First-principles data

GGA-PBEsol predicts that a (101) slab of Fe8N (about 8 Å thick, with Mn for the outermost Fe) has an electronic DOS in a window of about ±0.2 eV centered on the Fermi energy of 0.918 states/eV per atom and an electron spin polarization in an energy window around E_F of -13.39 %. GAM predicts that a (100) film of In8Al (about 10 Å thick, with Ga for the outermost In) has an electronic DOS in a window of about ±0.2 eV centered on the Fermi energy of 0.499 states/eV per atom. r2SCAN+SOC predicts that the (110) surface of LiTl (Pm-3m) (21.7 Å film) (remark: doubtful) has an electronic DOS in a window of about ±0.2 eV centered on the Fermi energy of 0.271 states/eV per atom. GGA-PBEsol gives a (110) film of Y5PdTe4 (about 13 Å thick (on the ordered crystal's own axes), with Se for the outermost Te) an electronic DOS in a window of about ±0.2 eV centered on the Fermi energy of 0.759 states/eV per atom. GGA-PBEsol predicts that a (1 0 0)-oriented SrMgPt2Sn surface (I-4m2, #119) (6.5 Å film) has an electronic DOS in a window of about ±0.2 eV centered on the Fermi energy of 0.515 states/eV per atom. GGA-PBEsol gives a (1 1 0)-oriented Ta2NbMo3 surface (P4/mmm, #123) (9.0 Å film) an electronic DOS in a window of about ±0.2 eV centered on the Fermi energy of 0.880 states/eV per atom. SCAN+rVV10 gives CaZn3Ga (I4mm, #107) an electronic DOS in a window of about ±0.2 eV centered on the Fermi energy of 0.384 states/eV per atom. GGA-PBEsol predicts that VNbO4 (Cmm2) has an electronic DOS in a window of about ±0.2 eV centered on the Fermi energy of 0.525 states/eV per atom, an electron spin polarization in an energy window around E_F of 80.18 % and a highest spin moment of any atom of 1.266 μ_B. mBEEF predicts that a (1 0 0)-oriented TaRh2Ni surface (I4/mmm, #139) (5.8 Å film) has an electronic DOS in a window of about ±0.2 eV centered on the Fermi energy of 0.866 states/eV per atom. GGA-PBEsol predicts that HfTaNiSi2 (C2/m, #12) has an electronic DOS in a window of about ±0.2 eV centered on the Fermi energy of 0.489 states/eV per atom, a Hill shear modulus of 106.5 GPa, a polycrystalline Young's modulus (Hill) of 271.8 GPa, a VRH Poisson's ratio of 0.276, a longitudinal wave speed c_L in a polycrystal of 5.628 km s⁻¹ and an aggregate shear-wave velocity V_S of 3.133 km s⁻¹. DFT-LDA gives a (1 0 0)-oriented Cu5Zn2Al surface (I4/mmm, #139) (3.7 Å film) (remark: doubtful) an electronic DOS in a window of about ±0.2 eV centered on the Fermi energy of 0.298 states/eV per atom. HSE06 hybrid DFT gives Ca3MgIn4 (P4/mmm, #123) an electronic DOS in a window of about ±0.2 eV centered on the Fermi energy of 0.306 states/eV per atom. DFT-LDA predicts that Co2PdNi4 (R-3m) has an electronic DOS in a window of about ±0.2 eV centered on the Fermi energy of 1.359 states/eV per atom, an electron spin polarization in an energy window around E_F of -74.09 % and a highest spin moment of any atom of 1.710 μ_B. HISS gives a (1 0 0)-oriented TiNbMo5 surface (Fmm2, #42) (7.9 Å film) an electronic DOS in a window of about ±0.2 eV centered on the Fermi energy of 0.733 states/eV per atom. HISS predicts that a (001) slab of RuNiSi (about 10 Å thick (on the ordered crystal's own axes), with Pd for the outermost Ni) has an electronic DOS in a window of about ±0.2 eV centered on the Fermi energy of 0.375 states/eV per atom. HSE06 hybrid DFT predicts that a (0 0 1)-oriented Sr2CaAu surface (Pnma, #62) (10.7 Å film) has an electronic DOS in a window of about ±0.2 eV centered on the Fermi energy of 0.721 states/eV per atom. HISS predicts that a (0001)-oriented Sc4Rh2Ga surface (R-3m, #166) (14.5 Å film) has an electronic DOS in a window of about ±0.2 eV centered on the Fermi energy of 0.347 states/eV per atom. TM predicts that a (0 1 0)-oriented Ag3SeF2 surface (Immm, #71) (5.2 Å film) has an electronic DOS in a window of about ±0.2 eV centered on the Fermi energy of 0.261 states/eV per atom. SOGGA predicts that a (1 0 0)-oriented Y4Al2O surface (I4/mmm, #139) (6.8 Å film) has an electronic DOS in a window of about ±0.2 eV centered on the Fermi energy of 1.009 states/eV per atom. DFT-LDA gives Hf3RhCo2Al3 (P-62m, #189) an electronic DOS in a window of about ±0.2 eV centered on the Fermi energy of 0.642 states/eV per atom. GGA-PBEsol gives La3Ir2PtSn3 (P-62m, #189) an electronic DOS in a window of about ±0.2 eV centered on the Fermi energy of 0.505 states/eV per atom, a Hill shear modulus of 50.10 GPa, a polycrystalline Young's modulus (Hill) of 131.2 GPa, an elastic modulus C11 of 173.1 GPa, an elastic modulus C12 of 75.70 GPa and an elastic modulus C13 of 87.72 GPa. DFT-LDA predicts that a (10-10)-oriented hcp barium surface (P63/mmc, #194) (15.0 Å film) has an electronic DOS in a window of about ±0.2 eV centered on the Fermi energy of 1.699 states/eV per atom. r2SCAN+SOC gives a (1 1 0)-oriented Ru2Ir3Zn surface (P4/mmm, #123) (3.8 Å film) an electronic DOS in a window of about ±0.2 eV centered on the Fermi energy of 1.521 states/eV per atom. HSE06 hybrid DFT predicts that a (1 1 0)-oriented Ba3O2 surface (I41md, #109) (5.5 Å film) has an electronic DOS in a window of about ±0.2 eV centered on the Fermi energy of 0.383 states/eV per atom. GGA-PBEsol gives a (1 0 0)-oriented TiPt3 surface (I4/mmm, #139) (5.8 Å film) an electronic DOS in a window of about ±0.2 eV centered on the Fermi energy of 1.067 states/eV per atom. HISS predicts that a (110) film of Hf5RuRh4 (about 9 Å thick, with Cu for the outermost Rh) has an electronic DOS in a window of about ±0.2 eV centered on the Fermi energy of 0.775 states/eV per atom. WC gives a (11-20)-oriented MgScS2 surface (R-3m, #166) (7.2 Å film) an electronic DOS in a window of about ±0.2 eV centered on the Fermi energy of 0.685 states/eV per atom. r2SCAN meta-GGA gives RuIr8 (I4/mmm) an electronic DOS in a window of about ±0.2 eV centered on the Fermi energy of 0.798 states/eV per atom. r2SCAN meta-GGA predicts that a (10-10)-oriented CaMgCu surface (P-62m, #189) (13.0 Å film) (remark: doubtful) has an electronic DOS in a window of about ±0.2 eV centered on the Fermi energy of 0.610 states/eV per atom. HSE06 hybrid DFT gives the (100) surface of BaCu2GaS4 (I-42m) (9.5 Å film) (remark: doubtful: the cell's symmetry or starting geometry may have kept it from a lower structure) an electronic DOS in a window of about ±0.2 eV centered on the Fermi energy of 0.450 states/eV per atom. GGA-PBEsol predicts that the (010) surface of SrZn2Sn2 (P21/m) (4.5 Å film) (remark: doubtful) has an electronic DOS in a window of about ±0.2 eV centered on the Fermi energy of 0.198 states/eV per atom. GGA-PBEsol predicts that VPt4Pd2 (C2/m, #12) has an electronic DOS in a window of about ±0.2 eV centered on the Fermi energy of 0.978 states/eV per atom, a Hill shear modulus of 97.45 GPa, a polycrystalline Young's modulus (Hill) of 260.2 GPa, a VRH Poisson's ratio of 0.335, a longitudinal wave speed c_L in a polycrystal of 4.794 km s⁻¹ and an aggregate shear-wave velocity V_S of 2.388 km s⁻¹.